Calculated properties

We ran PET-OMAD-S (machine-learned potential) on ilmenite-type LiNbO3 (space group R-3) (+2.4% biaxial strain in the (10-10) plane) and found that its energy difference ΔE with respect to the unstrained lattice is 5.063 meV per atom and its average in-plane stress (tensile positive) is 2.912 GPa. When Sc₄InN₅ (space group Immm) (+3% (001) biaxial strain) is calculated with DFT (PBEsol), the energy difference ΔE with respect to the unstrained lattice is 27.26 meV per atom and the average in-plane stress (tensile positive) is 12.39 GPa. We ran DFT (PBEsol) on CdHgS2 (space group P3m1) (+0.8% biaxial strain in the (10-10) plane) and found that its energy difference ΔE with respect to the unstrained lattice is 0.666 meV per atom and its average in-plane stress (tensile positive) is 0.626 GPa. When layered LiNbO₂ (-3.6% uniaxial deformation along [0001], cell otherwise fixed) is calculated with CHGNet 0.3.0 (machine-learned potential), the energy difference ΔE with respect to the unstrained lattice is 5.336 meV per atom and the uniaxial stress σ (positive in tension) is -4.884 GPa. When eta-AuSn4 (space group Ccce) (+1.5% biaxial strain in the (010) plane) is calculated with PET-MAD-S 1.6 (machine-learned potential), the energy difference ΔE with respect to the unstrained lattice is 2.567 meV per atom and the average in-plane stress (tensile positive) is 1.038 GPa. When orthorhombic ZnGeN₂ (+2% (001) biaxial strain) is calculated with MACE-MPA-0 (machine-learned potential), the energy difference ΔE with respect to the unstrained lattice is 11.01 meV per atom and the average in-plane stress (tensile positive) is 7.150 GPa. When RbAu (space group Pm3̄m) (-4.5% (001) biaxial strain) is calculated with revPBE, the energy difference ΔE with respect to the unstrained lattice is 12.14 meV per atom and the average in-plane stress (tensile positive) is -1.227 GPa. We ran DFT (PBEsol) on Ba2AgSb (space group Fm-3m) (-1.5% biaxial strain in the (001) plane) and found that its energy difference ΔE with respect to the unstrained lattice is 3.234 meV per atom and its average in-plane stress (tensile positive) is -0.995 GPa. When MgGeN₂ (space group R3m) (+1.5% (0001) biaxial strain) is calculated with DFT (r2SCAN), the energy difference ΔE with respect to the unstrained lattice is 5.373 meV per atom and the average in-plane stress (tensile positive) is 4.952 GPa. When Ru₂IrCo (space group P3m1) (+1% (0001) biaxial strain) is calculated with MACE-MPA-0 (machine-learned potential), the energy difference ΔE with respect to the unstrained lattice is 5.602 meV per atom and the average in-plane stress (tensile positive) is 6.523 GPa. We ran PET-MAD-S 1.6 (machine-learned potential) on InCu₃O₂ (space group P2) (under uniaxial strain of -1.2% in the [100] direction) and found that its energy difference ΔE with respect to the unstrained lattice is 0.134 meV per atom and its uniaxial stress σ (positive in tension) is -0.230 GPa. When Hg₂Zn₅S₆Te (space group R3m) (+1% (0001) biaxial strain) is calculated with r²SCAN+D3(BJ), the energy difference ΔE with respect to the unstrained lattice is 1.408 meV per atom and the average in-plane stress (tensile positive) is 1.136 GPa. We ran SevenNet-0+D3(BJ) (machine-learned potential) on InGaAl₂O₆ (space group R3) (under uniaxial strain of -1.5% in the [112̄0] direction) and found that its energy difference ΔE with respect to the unstrained lattice is 1.862 meV per atom and its uniaxial stress σ (positive in tension) is -4.021 GPa. When Ge₂HfN₄ (space group Cc) (+0.5% (100) biaxial strain) is calculated with DFT (PBEsol), the energy difference ΔE with respect to the unstrained lattice is 0.670 meV per atom and the average in-plane stress (tensile positive) is 1.853 GPa. We ran DFT (PBEsol) on Pb7S5Te2 (space group C2/m) (+0.75% uniaxial strain along [010]) and found that its energy difference ΔE with respect to the unstrained lattice is 0.288 meV per atom and its uniaxial stress σ (positive in tension) is 0.439 GPa. We ran DFT (PBE) on Hg₄S₂SeTe (space group P3m1) (-2% (112̄0) biaxial strain) and found that its energy difference ΔE with respect to the unstrained lattice is 4.288 meV per atom and its average in-plane stress (tensile positive) is -1.127 GPa.